PBE run on ZrPtSi (Pnma), neutral Pt vacancy, 24-atom cell finished: average displacement of first-nearest-neighbor atoms away from the defect site = -0.082 angstrom, largest displacement magnitude among host-lattice atoms = 0.107 angstrom
rev-vdW-DF2 run on PtTe (R-3m), neutral Pt vacancy, 28-atom cell finished: average displacement of first-nearest-neighbor atoms away from the defect site = -0.272 angstrom, largest displacement magnitude among host-lattice atoms = 0.376 angstrom
PBEsol run on GaYInScN4 (P2/m), In_Sc^{0} defect, supercell of 32 atoms finished: average displacement of first-nearest-neighbor atoms away from the defect site = 0.049 angstrom, largest displacement magnitude among host-lattice atoms = 0.131 angstrom
PBEsol run on Hf2GeSiTe2 (P-4m2), neutral Si-on-Te antisite, 24-atom cell finished: average displacement of first-nearest-neighbor atoms away from the defect site = -0.037 angstrom, largest displacement magnitude among host-lattice atoms = 0.064 angstrom
PBE run on Ti2C (Fd-3m), neutral C vacancy, 24-atom cell finished: average displacement of first-nearest-neighbor atoms away from the defect site = 0.021 angstrom, largest displacement magnitude among host-lattice atoms = 0.048 angstrom
PBE run on Ru2LaSi2 (I4/mmm), Si_Ru^{0} defect, supercell of 25 atoms finished: average displacement of first-nearest-neighbor atoms away from the defect site = 0.103 angstrom, largest displacement magnitude among host-lattice atoms = 0.120 angstrom
PBEsol run on GaV6Ge (Pm-3), Va_Ge^{0} defect, supercell of 32 atoms finished: average displacement of first-nearest-neighbor atoms away from the defect site = 0.014 angstrom, largest displacement magnitude among host-lattice atoms = 0.037 angstrom
PBE run on ordered Ge0.75Si0.25O2 (P2), v_O^{0} defect (site 2 of 4), supercell of 24 atoms finished: average displacement of first-nearest-neighbor atoms away from the defect site = -0.064 angstrom, largest displacement magnitude among host-lattice atoms = 0.319 angstrom